Within rev-vdW-DF2, the elementary step Ta(CH₃OH)(CH₃O)N(ad) → Ta(CH₃O)N(ad) + CH₃OH(ad) on ε-TaN(10-11) terminated by N atoms (remark: this method missed its lab check; the barrier may be far too high, as the path may not begin at the reactant's lowest pose) is found to have an E_a from the adsorbed reactant of 0.70 eV.

O-precovered Rh(111) (9.9 × 10¹⁴ O cm⁻²): O₂* → 2 O* (A = 1.01 nm²) was studied in rev-vdW-DF2 (remark: this method missed its lab check on clean surfaces' barriers; the layer rearranges into a higher form than its reference, and a lower one may exist; the search may have missed a lower arrangement of the layer), where its E_a from the adsorbed reactant equals 0.58 eV, its activation energy of the reverse reaction from the separately adsorbed products equals 1.79 eV and its ΔE_TS relative to the clean surface (gas-phase reference for both) equals 1.78 eV.

the reaction SiCl2F* → SiClF* + Cl* on Si-terminated tetragonal WSi2(112) was studied in optB88-vdW//rev-vdW-DF2 (remark: the same calculation in rev-vdW-DF2 missed its lab check; the saddle has no imaginary mode on a rigid slab; the surface itself rearranges), where its E_a from the adsorbed reactant equals 0.24 eV.

the reaction SiCl4* → SiCl3* + Cl* on Ni/Si-terminated NiSi(111) precovered with 2.6 Si per nm² (1.16 nm² cell) was studied in rev-vdW-DF2 (remark: this method missed its lab check on clean surfaces' barriers), where its E_a from the adsorbed reactant equals 0.63 eV and its apparent activation energy relative to the gas-phase reactant equals 0.22 eV.

Within r2SCAN+rVV10//rev-vdW-DF2, the reaction Al(N(CH3)2)2(dmap)* → Al(N(CH3)2)2* + dmap* on Al/Ni-terminated NiAl(110) (dmap: 1-dimethylamino-2-propoxide) (remark: the same calculation in rev-vdW-DF2 missed its lab check) is found to have an E_a from the adsorbed reactant of 1.13 eV and an apparent activation energy relative to the gas-phase reactant of -1.55 eV.

the reaction TiCp(NH)Cl* → TiCp(NH)* + Cl* on N/Ti-terminated TiN(100) was studied in r2SCAN+rVV10//rev-vdW-DF2 (remark: the same calculation in rev-vdW-DF2 missed its lab check), where its E_a from the adsorbed reactant equals 1.00 eV.

Within optB88-vdW//rev-vdW-DF2, *CH₃CH₂CHC → *CH₃CHCHC + *H on the Al/Sc-terminated Al₃Sc(111) facet (remark: the same calculation in rev-vdW-DF2 missed its lab check) is found to have an E_a from the adsorbed reactant of 0.65 eV.

the decomposition of surface-bound MoN(CO)₂ to surface-bound Mo(CO)₂ and nitrogen adatom on Mo(110) was studied in rev-vdW-DF2 (remark: this method missed its lab check), where its E_a from the adsorbed reactant equals 0.75 eV.

the surface reaction CH₃CH₂CH₂CH₃_ads → CH₃CH₂CH₂CH₂_ads + H_ads on tetragonal MoSi₂(110) terminated by both Mo and Si atoms was studied in RPBE//rev-vdW-DF2 (remark: the reactant is unbound in this method, so this means little), where its E_a from the adsorbed reactant equals 1.10 eV.

cleavage of fluorine from surface-bound SiF₃, with SiF₂ and F both staying adsorbed, on NiSi₂(111) terminated by silicon was studied in rev-vdW-DF2 (remark: this method missed its lab check), where its E_a from the adsorbed reactant equals 1.00 eV.

the reaction Ru(C6H6)(chd)* → Ru(cyclo[CCHCHCHCHCH])(chd)* + H* on Ru(10-11) (chd: 1,3-cyclohexadiene) was studied in r2SCAN+rVV10//rev-vdW-DF2 (remark: the same calculation in rev-vdW-DF2 missed its lab check), where its E_a from the adsorbed reactant equals 0.55 eV and its apparent activation energy relative to the gas-phase reactant equals -1.80 eV.

Within optB88-vdW//rev-vdW-DF2, breakdown of CH₂CCCHCH₂CHC already adsorbed on iridium (111) into CCHCH₂CHC* and CH₂C* (remark: the same calculation in rev-vdW-DF2 missed its lab check) is found to have an E_a from the adsorbed reactant of 0.82 eV.

the surface reaction H₂_ads → 2 H_ads at the Al/Rh-terminated (110) surface of RhAl was studied in r2SCAN+rVV10//rev-vdW-DF2 (remark: the same calculation in rev-vdW-DF2 missed its lab check; it probably has a faster way to split), where its E_a from the adsorbed reactant equals 0.00 eV and its apparent activation energy relative to the gas-phase reactant equals -0.72 eV.

Within r2SCAN+rVV10//rev-vdW-DF2, the reaction cyclo[CH(SiI2)CHCHCHCH]* → cyclo[CH(SiI)CHCHCHCH]* + I* on Si-terminated PtSi(011) (axes b < a < c) (remark: the same calculation in rev-vdW-DF2 missed its lab check) is found to have an E_a from the adsorbed reactant of 0.47 eV.

Within r2SCAN+rVV10//rev-vdW-DF2, the reaction Al(iPr-amd)(CH3)* → Al(iPr-amd)* + CH3* on Cu(111) (iPr-amd: N,N'-diisopropylacetamidinate) (remark: the same calculation in rev-vdW-DF2 missed its lab check) is found to have an E_a from the adsorbed reactant of 0.60 eV.

the reaction Ir(CH2CHCH)* → Ir* + CH2CHCH* on Si-terminated IrSi(011) (axes b < a < c) was studied in optB88-vdW//rev-vdW-DF2 (remark: the same calculation in rev-vdW-DF2 missed its lab check; the surface itself rearranges), where its E_a from the adsorbed reactant equals 1.00 eV.

Within optB88-vdW//rev-vdW-DF2, Cl loss from SiH₃Cl* to give SiH₃* and Cl* on the Si-terminated (111) facet of CoSi₂ already carrying 16.1 Si adatoms per nm² (A = 1.12 nm²) (remark: the same calculation in rev-vdW-DF2 missed its lab check on clean surfaces' barriers) is found to have an E_a from the adsorbed reactant of 0.85 eV, an activation energy of the reverse reaction from the separately adsorbed products of 1.80 eV, an apparent activation energy relative to the gas-phase reactant of 0.52 eV and a ΔE_TS relative to the clean surface (gas-phase reference for both) of 0.05 eV.

the reaction SiH2OH* → SiH2* + OH* on W(110) was studied in RPBE//rev-vdW-DF2, where its E_a from the adsorbed reactant equals 0.82 eV.

Within r2SCAN+rVV10//rev-vdW-DF2, the reaction CH₂CHCHC* → CHCHCHC* + H* on Ru/Si-terminated CsCl-type RuSi(110) (remark: the same calculation in rev-vdW-DF2 missed its lab check) is found to have an E_a from the adsorbed reactant of 0.88 eV.

cleavage of fluorine from surface-bound Al(CH₃)₂F, with Al(CH₃)₂ and F both staying adsorbed, on Al₃Ta(110) terminated by aluminum was studied in rev-vdW-DF2 (remark: this method missed its lab check; the top lies below the separated reactants or products), where its E_a from the adsorbed reactant equals 0.63 eV and its apparent activation energy relative to the gas-phase reactant equals -0.93 eV.

the reaction vtms* → Si(CH3)2(CHCH2)* + CH3* on Al-terminated θ-CuAl2(001) (vtms: vinyltrimethylsilane, SiC5H12) was studied in RPBE//rev-vdW-DF2, where its E_a from the adsorbed reactant equals 1.74 eV and its apparent activation energy relative to the gas-phase reactant equals 1.20 eV.

Within RPBE//rev-vdW-DF2, CH₃NH* → CH₃* + NH* over Ni-terminated δ-Ni₂Si (100) (b < a < c) is found to have an E_a from the adsorbed reactant of 1.80 eV.

cleavage of hydrogen from surface-bound CH₃CHC, with CH₂CHC and H both staying adsorbed, on Al₃Ti(110) terminated by aluminum was studied in optB88-vdW//rev-vdW-DF2 (remark: the same calculation in rev-vdW-DF2 missed its lab check), where its E_a from the adsorbed reactant equals 1.31 eV.

Within optB88-vdW//rev-vdW-DF2, the surface reaction MoNCl(ads) → MoN(ads) + Cl(ads) on the Mo/N-terminated (001) plane of β-Mo₂N (remark: the same calculation in rev-vdW-DF2 missed its lab check; the saddle has no imaginary mode on a rigid slab) is found to have an E_a from the adsorbed reactant of 0.72 eV.

Within RPBE//rev-vdW-DF2, the elementary step *Zn(acac) → *Zn + *acac over Co(0001) (acac: acetylacetonate) (remark: the saddle is mainly another motion than the bond's breaking) is found to have an E_a from the adsorbed reactant of 1.46 eV.

the reaction chain-C6* → CCCCC* + C* on Si-terminated C54-TiSi2(111) (chain-C6: a chain of bare carbon atoms) was studied in r2SCAN+rVV10//rev-vdW-DF2 (remark: the same calculation in rev-vdW-DF2 missed its lab check; the surface itself rearranges), where its E_a from the adsorbed reactant equals 1.38 eV.

Within RPBE//rev-vdW-DF2, the reaction Al(N(CH3)2)(Cp)* → Al(N(CH3)2)* + (Cp)* on Al-terminated γ-TiAl(110) is found to have an E_a from the adsorbed reactant of 0.68 eV.

Within optB88-vdW//rev-vdW-DF2, cleavage of hydrogen from surface-bound CH₃OH, with CH₃O and H both staying adsorbed, on Mo₃Si(110) terminated by silicon (remark: the same calculation in rev-vdW-DF2 missed its lab check) is found to have an E_a from the adsorbed reactant of 0.83 eV and an apparent activation energy relative to the gas-phase reactant of 0.05 eV.

the reaction CH3C* → CH3* + C* on Al-terminated RuAl(100) was studied in rev-vdW-DF2 (remark: this method missed its lab check), where its E_a from the adsorbed reactant equals 1.25 eV.